[CCSD(T)//ωB97X-D3(BJ)] polar dissociation of an isolated CoCl(CO)2 molecule to Co(CO)2⁺ and Cl⁻ by electron impact (remark: not checked against measurements): thermochemical threshold energy at 0 K = 7.29 eV
[ωB97M-V//ωB97X-D3(BJ)] the gas-phase dissociative ionization e⁻ + OsI2 → OsI⁺ + I + 2 e⁻ (remark: not checked against measurements; includes a large, rough spin-orbit shift): thermochemical threshold energy at 0 K = 11.15 eV
[CCSD(T)//ωB97X-D3(BJ)] the gas-phase ion-pair formation e⁻ + BF3(NCMe) → BF2(NCMe)⁺ + F⁻ + e⁻, NCMe: acetonitrile (remark: not checked against measurements): thermochemical threshold energy at 0 K = 9.04 eV
[CCSD(T)//ωB97X-D3(BJ)] the gas-phase dissociative ionization e⁻ + GeOBr → GeBr + O⁺ + 2 e⁻ (remark: not checked against measurements): thermochemical threshold energy at 0 K = 17.62 eV
[B2GP-PLYP-D3(BJ)//ωB97X-D3(BJ)] loss of Cl⁻ from ReO3Cl on gas-phase electron attachment to leave neutral ReO3 (remark: not checked against measurements): thermochemical threshold energy at 0 K = 0.85 eV
[CCSD(T)//ωB97X-D3(BJ)] gas-phase dissociative electron attachment e⁻ + GaMe(AsH3) → Ga(AsH3) + CH3⁻ (remark: not checked against measurements): thermochemical threshold energy at 0 K = 2.58 eV
[r²SCAN-D4//ωB97X-D3(BJ)] the gas-phase dissociative electron attachment e⁻ + SiEt(OMe)3 → Si(OMe)3⁻ + C2H5 (remark: not checked against measurements): thermochemical threshold energy at 0 K = 2.36 eV
[ωB97M-V//ωB97X-D3(BJ)] gas-phase dissociative electron attachment e⁻ + Zr(MeCp)2(OMe) → Zr(MeCp)(OMe)⁻ + MeCp (remark: not checked against measurements; a ground state's spin is unsure): thermochemical threshold energy at 0 K = 4.08 eV
[PBE0-D3(BJ)//ωB97X-D3(BJ)] reaction ZrOCl(g) + e⁻ → ZrCl⁺(g) + O(g) + 2e⁻ (remark: not checked against measurements): thermochemical threshold energy at 0 K = 14.26 eV
[CCSD(T)//ωB97X-D3(BJ)] gas-phase ion-pair formation e⁻ + GeMe2(SiH3) → GeMe(SiH3)⁺ + CH3⁻ + e⁻ (remark: not checked against measurements): thermochemical threshold energy at 0 K = 9.98 eV
[r²SCAN-D4//ωB97X-D3(BJ)] the gas-phase ion-pair formation e⁻ + Hf(NMe2)3(OEt) → Hf(NMe2)3⁺ + OEt⁻ + e⁻ (remark: not checked against measurements): thermochemical threshold energy at 0 K = 8.77 eV
[PBE0-D3(BJ)//ωB97X-D3(BJ)] the gas-phase ion-pair formation e⁻ + AuCl(NH3) → AuCl⁻ + NH3⁺ + e⁻ (remark: not checked against measurements): thermochemical threshold energy at 0 K = 9.89 eV
[ωB97M-V//ωB97X-D3(BJ)] the gas-phase dissociative electron attachment e⁻ + Ir(Me-amd)(C2H4)2 → Ir(Me-amd)(C2H4)⁻ + C2H4, Me-amd: N,N'-dimethylacetamidinato (remark: not checked against measurements): thermochemical threshold energy at 0 K = 1.08 eV
[ωB97M-V//ωB97X-D3(BJ)] gas-phase ion-pair formation e⁻ + GaMe2(NEt2) → GaMe2⁻ + NEt2⁺ (rearranged) + e⁻ (remark: not checked against measurements): thermochemical threshold energy at 0 K = 7.48 eV
[PBE0-D3(BJ)//ωB97X-D3(BJ)] reaction HfF4(CO)(g) + e⁻ → HfF3(CO)⁺(g) + F(g) + 2e⁻ (remark: not checked against measurements): thermochemical threshold energy at 0 K = 13.64 eV
[B2GP-PLYP-D3(BJ)//ωB97X-D3(BJ)] the gas-phase ion-pair formation e⁻ + SnH → Sn⁺ + H⁻ + e⁻ (remark: not checked against measurements): thermochemical threshold energy at 0 K = 9.00 eV
[ωB97M-V//ωB97X-D3(BJ)] the gas-phase ion-pair formation e⁻ + NH → N⁺ + H⁻ + e⁻ (remark: not checked against measurements): thermochemical threshold energy at 0 K = 17.22 eV
[ωB97M-V//ωB97X-D3(BJ)] the gas-phase dissociative electron attachment e⁻ + InCl3(py) → InCl2(py) + Cl⁻, py: pyridine (remark: not checked against measurements): thermochemical threshold energy at 0 K = 0.47 eV
[PBE0-D3(BJ)//ωB97X-D3(BJ)] the gas-phase dissociative electron attachment e⁻ + IrCp(CO)(PF3) → IrCp(CO)⁻ + PF3 (remark: not checked against measurements): thermochemical threshold energy at 0 K = 1.47 eV
[B2GP-PLYP-D3(BJ)//ωB97X-D3(BJ)] gas-phase dissociative electron attachment e⁻ + In(iPr-fmd)2 → In(iPr-fmd) + iPr-fmd⁻, iPr-fmd: N,N'-diisopropylformamidinato (remark: not checked against measurements): thermochemical threshold energy at 0 K = -0.43 eV
[B2GP-PLYP-D3(BJ)//ωB97X-D3(BJ)] the gas-phase dissociative ionization e⁻ + AlCl2(NH2) → AlCl2 + NH2⁺ + 2 e⁻ (remark: not checked against measurements): thermochemical threshold energy at 0 K = 15.62 eV
[CCSD(T)//ωB97X-D3(BJ)] gas-phase electron-impact dissociative ionization Si(SiH3)2 + e⁻ → SiH3⁺ + Si(SiH3) + 2e⁻ (remark: not checked against measurements): thermochemical threshold energy at 0 K = 10.75 eV
[B2GP-PLYP-D3(BJ)//ωB97X-D3(BJ)] the gas-phase dissociative ionization e⁻ + Rh(MeCp)(C4H6) → Rh(MeCp) + 1,3-C4H6⁺ + 2 e⁻, ligand: butadiene (remark: not checked against measurements): thermochemical threshold energy at 0 K = 12.65 eV
[r²SCAN-D4//ωB97X-D3(BJ)] gas-phase ion-pair formation e⁻ + Ga(NEt2) → Ga⁻ + NEt2⁺ (rearranged) + e⁻ (remark: not checked against measurements; an atom's spin-orbit lowering may be too small): thermochemical threshold energy at 0 K = 7.81 eV